oxygen interstitial in melt-quenched amorphous InGaZnO$_{4}$ (270 K/ps), at a site where it rests at charge 0 as a peroxide ion, with O bonded to Zn at 2.01 Å, Zn at 2.05 Å, In at 2.34 Å, and O bonded to Zn at 2.06 Å, Ga at 2.14 Å, Fermi level at the conduction band minimum, against ½O2 | HSE06 (relaxed in HSE06) (remark: a learned potential made the glass; not checked against measurements, and a related check on crystals missed; one site in one model) | E^f (q = -2) -1.24 eV
elementary step SiH$_{3}$N(CH$_{3}$)$_{2}$* → SiH$_{2}$N(CH$_{3}$)$_{2}$* + H* on CoSi(100) (Co/Si termination, Si precoverage 13.7 nm⁻²), 1.17 nm² cell | optB88-vdW//rev-vdW-DF2 (remark: the same calculation in rev-vdW-DF2 missed its lab check on clean surfaces' barriers) | E$_{TS}$ − E$_{IS}$, with the adsorbed reactant as initial state 0.89 eV | transition-state energy relative to the gas-phase reactant -0.11 eV
baddeleyite-type hafnium oxide, complex of Hf-site Mg and O-site S, charge +2, on the O site with 3 Hf at 2.04 to 2.14 Å, atom: Mg with 5 O at 1.94 to 2.17 Å, 1 S at 2.34 Å and 2 Hf at 2.75 to 2.84 Å, part of the defect | HSE06 ΔSCF on r2SCAN geometries (remark: such values missed their lab check, which had only other elements; the frozen core may make Mg's shifts 10 to 20% too large) | Mg 2p core-level shift with respect to Mg_Hf in the -2 charge state 0.04 eV
fluorinated wurtzite ZnO(10-10) with 11.9 F per nm², Si atom (bonded to N and 3 C) of intact adsorbed SiMe3(NMe2), coverage 0.75 per nm² | HSE06 ΔSCF on r2SCAN+rVV10 geometries (remark: not checked against measurements; the surface is metastable, as it has a lower form; a bond of the surface opens) | chemical shift of the silicon 2p3/2 binding energy relative to Si with one N and 3 C neighbours in N,N-dimethyltrimethylsilylamine vapour 1.57 eV
gaseous Ni(OH)(dmap), name: (1-dimethylamino-2-propoxo)(hydroxo)nickel | ωB97M-V//ωB97X-D3(BJ) (remark: the singlet is spin-contaminated, so the true gap may differ much) | ΔE(triplet → singlet) excluding zero-point energy 0.56 eV
α-cristobalite SiO$_{2}$(101) surface with 4.9 Cl atoms per nm², O atom (in O3; bonded to O, and to Cl of the surface) of reacted O3 (turned into ClO3 (with Cl from the slab, on Si)), coverage 0.61 per nm² | HSE06 ΔSCF on r2SCAN+rVV10 geometries (remark: its lab check passed, but had no case like this; other products may be lower; less sure, as electrons probably drifted into a level that the hole pulls down) | O 1s binding energy (referenced to the vacuum level of the adsorbate-free surface, calibrated to one measured line) 541.35 eV | O 1s BE shift from the substrate signal 2.93 eV
baddeleyite (zirconia), Zr-site Pd, net spin 1 μB at charge -1 and 0 μB at charge -2, in a metastable form at charge -1 | r²SCAN (remark: such values missed their lab check) | energy released on relaxing charge state -1 from the equilibrium geometry of charge state -2 to its own 0.83 eV | Huang–Rhys factor S for relaxation in charge state -1 from the geometry of charge state -2 39 | effective phonon energy ħΩ in charge state -1, along the -1/-2 configuration coordinate 16 meV | energy released on relaxing charge state -2 from the equilibrium geometry of charge state -1 to its own 1.47 eV | Huang–Rhys factor S for relaxation in charge state -2 from the geometry of charge state -1 58 | effective phonon energy ħΩ in charge state -2, along the -1/-2 configuration coordinate 22 meV
am-Ga$_{2}$O$_{3}$, Ga atom (with a share of the trapped electrons; neighbours O at 1.90, 1.90 and 1.94 Å; H at 2.13 Å; nearest metal Ga at 2.41 Å; 1.68 Å from the defect) at an O vacancy holding one H (charge -1; as H on metal; the missing O was bonded to 3 Ga; nearest metals Ga at 1.7 Å, Ga at 1.7 Å, Ga at 2.0 Å, Ga at 3.3 Å and Ga at 3.3 Å) | HSE06 on r2SCAN geometries (remark: such values missed their lab check; a learned potential made the glass; metals trap two of the electrons) | nuclear quadrupole coupling constant C_Q of ⁷¹Ga -23.5 MHz | EFG tensor asymmetry 0.55
O vacancy near the interface of amorphous Al$_{2}$O$_{3}$ on bixbyite In$_{2}$O$_{3}$(001), 4.8 Å into the bixbyite In2O3 from interface 2, at a site bonded to 4 In | HSE (remark: one site in one model; not converged with the cell's size; this method missed its lab check) | ε(+2/+1) above E$_{V}$ of bixbyite In$_{2}$O$_{3}$ 2.44 eV | transition level below conduction band of bixbyite In2O3 (+2/+1) 0.16 eV | defect level (+2/+1) above E$_{V}$ of a-Al$_{2}$O$_{3}$ 2.03 eV | energy from the +2/+1 transition level up to the amorphous Al$_{2}$O$_{3}$ CBM 3.41 eV | ε(+1/0) above E$_{V}$ of bixbyite In$_{2}$O$_{3}$ 2.47 eV | transition level below conduction band of bixbyite In2O3 (+1/0) 0.13 eV
4H-silicon carbide, complex of Si-site Ti and a N interstitial, 4H polytype, charge +2, spin 1/2, on the quasi-cubic site of Si, about Cs symmetry, nucleus: Si with 4 C at 1.84 to 1.90 Å, 2.69 Å from the atom with the most spin, mean of 2 alike | r2SCAN on HSE06 geometries | spin density integrated over the atom's Voronoi cell 0.060 electrons
tantalum diboride (TaB$_{2}$) (No. 191), vacancy-mediated migration of In, on Ta's site, paired with a vacancy of Ta | PBEsol on r2SCAN geometries (remark: the same calculation in r2SCAN missed its lab check) | activation energy of diffusion at a fixed vacancy concentration 5.76 eV
pristine W(110), ordered monolayer of the carboxylic acid C12H24O2 (R-COOH → RCOO* + ½ H2, R = undecyl), 4.04 molecules per nm², 2 per cell | rev-vdW-DF2 (remark: a carboxylate has bent over, and binds through its carbon too) | average number of bonds to the surface 4 per molecule | mean bonding distance between carbon in the molecule and tungsten in the surface 2.42 Å
Pbca HfO$_{2}$ doped with 6.25% La on the cation sublattice, with 1.56% charge-compensating plus 3.12% uncompensated vacancies on the O sublattice, stress-free, one quasi-random Hf30La2O61 cell | r2SCAN+rVV10 (remark: not checked against measurements) | shortest pseudocubic lattice parameter 5.005 Å | intermediate pseudocubic lattice constant 5.077 Å | longest pseudocubic axis 5.245 Å
a 4-atom Pd cluster on bare Si(100), with buckled dimers (p(2×2)), unreacted with the surface | GGA-PBEsol (remark: the same calculation in r2SCAN+rVV10 missed its lab check; an atom lies within the surface; rests on an intact structure that is metastable against reacting with the surface; the flat form isn't level) | heaped or upright form energy, taken relative to the flat-lying form 0.80 eV
HZO (HfZrO$_{4}$) (No. 7), complex of O-site C and Hf-site Ti, polar orthorhombic phase, Hf and Zr in alternate (001) planes, charge -1, spin 1/2, on the O site with 2 Hf and 1 Zr at a mean 2.11 Å, about C1 symmetry, nucleus: Zr with 6 O at 2.03 to 2.32 Å and 1 C at 2.27 Å, 2.27 Å from the atom with the most spin | r2SCAN on HSE06 geometries (remark: hardly checked against measurements for such a metal; this charge is never the stable one; the isotropic part is numerically unsure by about 3 MHz; the isotropic part lacks core polarization; in a test radical the isotropic part was over 25% off the all-electron value) | isotropic component of the ⁹¹Zr hyperfine tensor 1.35 MHz
Ru(0001), with a quarter layer of O in hcp hollows (2×2), surface O atom (bonded to 3 Ru, and to Hf of the adsorbate; 0.1 Å above the adsorbate-free surface's top heavy atom) beside intact adsorbed Hf(NEtMe)4, coverage 0.57 per nm² | r2SCAN+rVV10 | distance from O to its nearest bonded Ru neighbour 1.99 Å | length of the longest oxygen–ruthenium bond 2.10 Å | surface–adsorbate O–Hf bond length 2.10 Å
gas-phase Ir(CH$_{2}$CHCH$_{2}$)(CO)$_{2}$ + CH$_{3}$CH$_{2}$I → Ir(CH$_{2}$CHCH$_{2}$)(C$_{2}$H$_{5}$)I(CO)$_{2}$ oxidative addition transition state, singlet path | ωB97X-D3(BJ) | d(C–I) of the breaking bond 2.57 Å | Mayer bond order of the breaking C–I bond 0.63 | length of the forming Ir–C bond 2.71 Å | Ir–C Mayer bond order (forming bond) 0.29 | length of the forming Ir–I bond 2.78 Å | Ir–I Mayer bond order (forming bond) 0.43
La-doped m-ZrO$_{2}$ (P21/c), 6.25 cat% La, with 1.56% compensating O vacancies, clamped to the polar phase's (001) plane at -1% biaxial strain, in its own lowest orientation, one quasi-random Zr30La2O63 cell | DFT-LDA (remark: not checked against measurements) | film energy relative to the polar orthorhombic phase (Pca2_1) film -5.4 meV per formula unit
In-Ga-Zn oxide (amorphous, 1:3:6 metal atomic ratio), O atom (bonded to 2 Ga and 2 Zn; 3.35 Å from the defect) at interstitial H (charge +1; as a hydroxyl; nearest metals Zn at 2.4 Å, Zn at 2.4 Å, Zn at 2.6 Å, Ga at 2.8 Å and Zn at 2.8 Å) | HSE06 on r2SCAN geometries (remark: such values missed their lab check; a learned potential made the glass; includes a lasting rearrangement of the glass) | ¹⁷O C_Q 2.80 MHz
bare ZrN(100) following oxygen adsorption, 1.2 × 10¹⁴ cm⁻² O added, 0.84 nm² cell | r2SCAN+rVV10 (remark: a rebuilt layer, which a real surface needn't reach) | mean Bader charge per added oxygen atom bonded to 1 Zr -1.13 e | average O–Zr distance for added O with 1 bonded Zr neighbours 1.781 Å
rock salt-type GaN:Li,Hf (4.17% Li, 8.33% Hf, relative to all cations), stress-free, one quasi-random Ga42Hf4Li2N48 cell | r2SCAN+rVV10 | effective coordination number of nitrogen 5.8 | mean bond distance of N to its bonded neighbours 2.118 Å
monolayer AlInSe$_{2}$Te in the α-In$_{2}$Se$_{3}$ structure (bottom to top: Se-Al-Te-In-Se), relaxed from a polar start, fourfold metal below and sixfold above | DFT-LDA (remark: not checked against measurements; rough, as the gap is nearly or fully closed; the polar form is unstable; another form is lower than the polar one) | thickness from atomic positions (z$_{max}$ − z$_{min}$) 6.77 Å | z of the middle anion minus the mean metal z 0.307 Å | 2D sheet polarization normal to the plane (positive toward the top) -10.73 pC/m | change in electrostatic potential from the vacuum below to the vacuum above -1.212 V
TiN(001)/a-Al$_{2}$O$_{3}$/TiN(001) stack, Ti atom (bonded to 1 O at 1.97 Å and 5 N at 2.05 to 2.21 Å; bonded to the added O; in the electrode's outer plane) at interstitial O (1.9 Å into the amorphous Al2O3 from the electrode's outer plane) in a stack | PBEsol ΔSCF on r2SCAN geometries (remark: atoms' shifts narrowly missed their lab check; one small model of the interface; the stack has a lower, rebuilt form; includes a wider rearrangement of the stack) | Ti 2p core-level shift relative to the same atom in the defect-free structure 0.24 eV | contribution of initial-state effects to the titanium 2p XPS shift compared with the same atom without the defect 0.25 eV | screening part of the defect-induced Ti 2p core-level shift (same atom, with vs. without the defect) -0.01 eV
Ge(110), with one H on each top Ge atom, etch step (*Ge)(*GeH)2GeH + NH3(g) → (*GeH)2GeH(NH2) + *GeH (NH3 breaking the Ge-Ge back bond), 1.36 nm² cell | transition-state theory on RPBE//r2SCAN+rVV10 (remark: r2SCAN+rVV10 missed its lab check on barriers) | log₁₀[r(1 Torr, 25 °C)/s⁻¹] for reaction from the gas phase (r per free site) -22.3 | log₁₀[r(1 Torr, 250 °C)/s⁻¹] for reaction from the gas phase (r per free site) -11.7 | log₁₀[r(1 Torr, 600 °C)/s⁻¹] for reaction from the gas phase (r per free site) -5.9
In-Ga-Zn oxide (amorphous, 1:2:1 metal atomic ratio), Zn atom (bonded to 4 O; 2.74 Å from the defect) at an O vacancy (charge +2; the missing O was bonded to 1 In and 2 Ga; nearest metals In at 2.4 Å, Ga at 2.4 Å, Zn at 2.7 Å, Zn at 2.8 Å and Zn at 3.0 Å) | r²SCAN (remark: not checked against measurements; a learned potential made the glass; without the cell's charged background, about 0.2 eV higher per unit of positive charge; with the core hole its sign may differ) | initial-state Zn 1s core-level shift (CLS) from the mean Zn binding energy in the defect-free film -0.42 eV | initial-state Zn 1s core-level binding energy shift relative to the same atom in the defect-free structure 0.04 eV
cubic diamond (carbon), Si–vacancy pair, charge -1, spin 1/2, about C2h symmetry, nucleus: C with 3 C at 1.51 to 1.54 Å and 1 Si at 1.98 Å, with the most spin, mean of 4 alike | HSE | ¹³C hyperfine A-tensor eigenvalue closest to zero 51.6 MHz | ¹³C hyperfine principal value A$_{2}$ (intermediate in magnitude) 52.3 MHz | principal ¹³C hyperfine coupling constant of largest magnitude 110 MHz | core-polarization contribution to the ¹³C isotropic hyperfine coupling constant -21.6 MHz
dissociation of adsorbed SiH$_{4}$ into adsorbed SiH$_{3}$ and adsorbed H on the Si-terminated (011) surface of PtSi (b < a < c setting) precovered with 10.1 F per nm², 1.58 nm² cell | RPBE//rev-vdW-DF2 (remark: the layer has a lower arrangement that the search missed; the surface itself rearranges; counts from the reactant's rearranged layer; the top may be too high, as its layer is in a higher form than the reactant's; may include a further rebuilding of the surface; the barrier may be too low, as DFT didn't follow the whole path) | transition-state energy relative to the gas-phase reactant 1.66 eV
Mo(110)/a-Al$_{2}$O$_{3}$/Mo(110) MIM structure with 6.2 added oxygen atoms per nm², O atom (bonded to 1 B at 1.37 Å and 1 Al at 1.77 Å with an angle of 119°; bonded to the added B; 2.5 Å into the amorphous Al2O3 from the electrode's outer plane) at interstitial B (1.2 Å outside the electrode's outer plane) in a stack | PBEsol ΔSCF on r2SCAN geometries (remark: atoms' shifts narrowly missed their lab check; one small model of the interface; the stack has a lower, rebuilt form; includes a wider rearrangement of the stack; atoms move off their sites) | O 1s core-level shift relative to the same atom in the defect-free structure 0.50 eV | contribution of initial-state effects to the oxygen 1s XPS shift compared with the same atom without the defect -0.39 eV | screening part of the defect-induced O 1s core-level shift (same atom, with vs. without the defect) 0.89 eV
aqueous oxidation of the Si-B bond of SiH2(OH)-BH3⁻ (a cluster model of boron-doped silicon) by peracetic acid with HF, 3 further explicit waters, etchant at 1 mol/L, its parts already together, one-step oxidation | ωB97M-V/SMD//B3LYP-D4 (remark: this method missed its lab check; another of the molecules may react from a side branch more easily) | Δ‡G at 25 °C (greatest increase from the reactants or any preceding local minimum) 99.3 kJ/mol | log₁₀(k$_{TST}$/s⁻¹) per bond (25 °C, [preassociated etchant] = 1 M) -4.6
aqueous equilibrium [Ce(C2HO4)(H2O)8]³⁺ ⇌ [Ce(C2O4)(H2O)6]²⁺ + 2 H2O + H⁺, ligand, in any protonation state: oxalate | ωB97M-V/SMD//B3LYP-D4 with no outer waters and a literature proton hydration energy (remark: this method missed its lab check; the method's mean absolute error on like measurements is 4.1 log units) | pKa value at 25 °C -13.4 | standard reaction Gibbs energy at 25 °C -76.6 kJ/mol
Ge$_{4}$SeS$_{3}$ (No. 2), Se-site P, an ordered alloy | HSE (remark: may be too deep; not checked against measurements) | acceptor ionization energy (0/−1) 0.19 eV | trap depth E$_{c}$ − E$_{t}$ (0/−1) 1.45 eV
O-for-N substitution at a dangling-bond N back-bonded to two Si, near the Si$_{3}$N$_{4}$/Al$_{0.25}$Ga$_{0.75}$N interface on the polar faces, 1.8 Å into the amorphous Si3N4 from interface 2, the N face, (000-1), of Al0.25Ga0.75N against Si3N4 | TASK (remark: one site in one model; the defect moves or rebonds away from this site; the same calculation in HSE06 missed its lab check) | defect transition level (0/-2) above E$_{V}$ of Al$_{0.25}$Ga$_{0.75}$N 3.38 eV